DFT results

1. Zr4TiZn (space group Cmmm), (100) surface, 10.8 Å film: r²SCAN density of states within about 0.2 eV of the Fermi level 1.406 states/eV per atom
2. Al2Ir (001) (space group Cmcm), 17.8 Å thick: PBEsol density of states within about 0.2 eV of the Fermi level 0.299 states/eV per atom
3. GaCuAu4, (010)-oriented slab, ~11 Å thick ({001} of the parent tetragonal lattice), outermost Au replaced by Pt: HSEsol density of states within about 0.2 eV of the Fermi level 0.281 states/eV per atom
4. CuSr2 (100) (space group I4/mmm), 9.5 Å thick: r2SCAN+D3(BJ) density of states within about 0.2 eV of the Fermi level 0.926 states/eV per atom
5. Cu2AgRu (11-20) (space group P3m1), 6.6 Å thick: BEEF-vdW density of states within about 0.2 eV of the Fermi level 0.701 states/eV per atom, largest spin moment on one atom 0.000 μB
6. Sc2SiSe (110) (space group Cmcm), 7.6 Å thick: WC density of states within about 0.2 eV of the Fermi level 0.793 states/eV per atom
7. Ag2Ca3 (space group P4/mbm): MS0 density of states within about 0.2 eV of the Fermi level 0.719 states/eV per atom
8. V2Ti3N4 (001) (space group C2/m), 18.6 Å thick: PBEsol density of states within about 0.2 eV of the Fermi level 0.542 states/eV per atom
9. IrTaSi (110) (space group Pnma), 4.9 Å thick: LDA density of states within about 0.2 eV of the Fermi level 0.544 states/eV per atom
10. Ba2Pt6GeAs (space group R-3m), (11-20) surface, 10.0 Å film: PBEsol density of states within about 0.2 eV of the Fermi level 0.411 states/eV per atom
11. CuAu2Sc3 (101) (space group P4/mmm), 6.3 Å thick: r²SCAN density of states within about 0.2 eV of the Fermi level 0.755 states/eV per atom
12. Al3RhIr2Hf3 (space group P-62m): r2SCAN+rVV10 density of states within about 0.2 eV of the Fermi level 0.443 states/eV per atom